Simulation summary

r2SCAN+rVV10 predicts that tetragonal (P42/nmc) Hf0.5Zr0.5O2 with Y on 6.25% of the cation sites, Ce on 3.12% of the cation sites and compensating vacancies on 1.56% of the O sites (stress-free, one quasi-random Zr15Hf14Y2CeO63 cell) (remark: this method missed its lab check) has an energy relative to the polar o-phase (Pca2_1) of 14.1 meV per formula unit.
ωB97M-V//ωB97X-D3(BJ) gives the gas-phase abstraction Pt(MeCp)(CH3)3 + CH3 → Pt(MeCp)(CH2)(CH3)2 + CH4 (remark: this method missed its lab check on transition metals' reaction enthalpies) a ΔH_rxn at 298 K of -21.4 kJ/mol, a ΔG of reaction at 100 °C and 1 bar of -20.0 kJ/mol, a ΔG of reaction at 200 °C and 1 bar of -19.8 kJ/mol, a ΔG of reaction at 300 °C and 1 bar of -19.5 kJ/mol and a ΔG of reaction at 400 °C and 1 bar of -19.3 kJ/mol.
PBEsol on r2SCAN geometries predicts that Ag on Zn's site at the I1 stacking fault on (0001) in ZnO (P63mc) (charge -1) (remark: not checked against measurements) has a dopant segregation energy at the site closest to the fault plane, taken from the side of the polar fault with the lower dopant energy, negative values meaning segregation is favored of 0.001 eV and a dopant segregation energy at the most favorable site near the fault, taken from the side of the polar fault with the lower dopant energy, negative values meaning segregation is favored of -0.007 eV.
PW6B95-D3(BJ)//ωB97X-D3(BJ) gives the gas-phase reaction WCl5 + Si(CH3)(OSiH3)3 → W(CH3)Cl4 + SiCl(OSiH3)3 (second reactant: a molecular model of a methyl; surface modeled: a low-k organosilicate) (remark: not checked against measurements; strong spin-orbit coupling is left out) an activation enthalpy at 298 K relative to the separated reactants on the doublet surface of 135.8 kJ/mol.
r2SCAN gives SnNiSc (Pnma, orthorhombic) (DFT-r2SCAN optimised structure, b_0 < a_0 < c_0) a mean Fermi velocity v_F of 4.73 ×10⁵ m/s.
PBEsol on r2SCAN geometries gives Si migration by the vacancy mechanism in NbN (P-6m2) (on N's site, paired with a vacancy of N) (remark: not checked against measurements) a vacancy–solute binding energy, positive for attraction of 0.33 eV.
r2SCAN+rVV10 gives an adsorbed tungsten cluster of 3 atoms on clean ZrN(100) (lowest-lying isomer found, unreacted with the support) (remark: this method missed its lab check) an E_b/n relative to isolated adatoms (positive = attractive) of 1.28 eV, a detachment energy of one atom to an isolated adatom of 1.89 eV, an energy per atom relative to the bulk metal of 2.99 eV and an E_bind per atom, free-atom reference (positive = stable) of 5.37 eV.
r2SCAN predicts that migration of the vanadium interstitial in diamond-cubic Ge (path: the lowest for long-range travel, charge +1) (remark: this method missed its lab check) has a lowest eigenvalue of the saddle-point elastic dipole tensor relative to the orientation-averaged ground state (positive for lattice expansion) of 2.8 eV, a middle eigenvalue of ΔP = P_saddle − ⟨P_ground state⟩, with ⟨ ⟩ the average over orientations (positive for lattice expansion) of 4.1 eV and a largest eigenvalue of ΔP_ij = P_ij(saddle) − ⟨P_ij(ground state)⟩ averaged over orientations (positive for lattice expansion) of 5.0 eV.
ωB97M-V/SMD//B3LYP-D4 with no outer waters gives [Cu(NH3)2(OH)(H2O)2]⁺(aq) (square pyramidal, doublet) an IAO net charge q(Cu) of 1.37 e, an IAO fragment charge averaged over the NH3 ligands of 0.15 e, an OH ligand charge (IAO) of -0.78 e, a mean net charge per inner-sphere water molecule in the intrinsic atomic orbital basis of 0.05 e, a highest IAO charge on any H atom of 0.432 e and a N_α − N_β on Cu of 0.70.
r2SCAN-D4//ωB97X-D3(BJ) gives the gas-phase dissociation Ru(cod)(CO)3 → Ru(cod)(CO)2 + CO (cod: 1,5-cyclooctadiene) (remark: not checked against measurements) a D_0 of 1.53 eV.
r2SCAN+rVV10 predicts that a single W adatom on a single pseudomorphic layer of Pd on Ru(0001) (remark: functionals disagree on its spin; the added element's arrangement is assumed) has a nearest-neighbour distance to Pd at the saddle point for the most facile hop of 2.38 Å, a perpendicular height at the transition state for the most favourable hop, referenced to the clean surface's highest atom of 1.84 Å, a QTAIM (Bader) charge at the saddle point of the lowest-barrier hop of 0.67 e and an absolute Hirshfeld spin moment of the adatom at the saddle point of the easiest hop of 2.34 μ_B.
harmonic transition-state theory on RPBE//rev-vdW-DF2 predicts that Ti(C5H5)Cl3(ad) + Al(CH3)2(ad) → Ti(C5H5)Cl2(ad) + Al(CH3)2Cl(ad) on Al3Ti(110) (Al-terminated) (remark: a lower minimum lies just before the saddle; further bonds break past the saddle) has a common logarithm of the rate constant of the forward reaction in s⁻¹ per site, at 200 °C and unit coverages of 4.6, a common logarithm of the rate constant of the forward reaction in s⁻¹ per site, at 300 °C and unit coverages of 5.7 and a common logarithm of the rate constant of the forward reaction in s⁻¹ per site, at 400 °C and unit coverages of 6.5.
LAK on r2SCAN geometries predicts that a Ga atom (bonded to 4 O at 1.84 to 1.93 Å) in InGaZnO4 quenched into the amorphous state at 270 K ps⁻¹ (undefected host, quenched structure no. 3) (remark: such values missed their lab check; a learned potential made the glass) has a ⁷¹Ga quadrupolar coupling constant C_Q of 23.7 MHz.
rev-vdW-DF2 predicts that Al(2,4-pentanedionato)(CH3) adsorbed on the (111) face of Mo (acac: acetylacetonate) has a d(Al_ads–Mo_surf), shortest of 2.63 Å, a d(C_ads–Mo_surf), shortest of 2.19 Å, a d(O_ads–Mo_surf), shortest of 2.17 Å, a length of the Al–C bond in the adsorbed state of 2.12 Å, a r_max(C–C), adsorbate-internal bonds of 1.52 Å and a length of the Al–O bond in the adsorbed state of 1.86 Å.
PBEsol ΔSCF on r2SCAN geometries predicts that a Ga–As defect pair (Ga_Si–As_Si) in c-Si (charge 0, atom: Ga with 3 Si at 2.38 Å and 1 As at 2.49 Å, part of the defect) (remark: such values missed their lab check, which had only other elements; one k-point can split like atoms by about 0.3 eV) has a Ga 2p core-level binding energy shift relative to substitutional Ga on the Si site in charge state -1 of 0.65 eV.
PBE0-D3(BJ)//ωB97X-D3(BJ) predicts that the gas-phase dissociative electron attachment e⁻ + SbH2(SMe) → SbH2⁻ + SMe (remark: not checked against measurements) has a reaction threshold energy from thermochemistry at 0 K of 1.05 eV.